At the optB88-vdW level, NbZrAg [#107] (lattice fixed to that of HfZrAg) shows a mean density of states in a window of roughly ±0.2 eV centred on EF of 1.475 states/eV per atom and a mean magnitude of the group velocity on the Fermi surface of 2.466 10⁵ m/s.
At the N12 level, LuAuGe [P63mc] (-1% uniaxial strain along [1-100]) shows a mean density of states in a window of roughly ±0.2 eV centred on EF of 0.187 states/eV per atom.
According to MS2, TaRuCo [#194] (+3% strain applied along the [0001] axis) has a mean density of states in a window of roughly ±0.2 eV centred on EF of 0.575 states/eV per atom.
At the BEEF-vdW level, Ba₂CoIn [#160] shows a mean density of states in a window of roughly ±0.2 eV centred on EF of 1.289 states/eV per atom and a mean magnitude of the group velocity on the Fermi surface of 2.104 10⁵ m/s.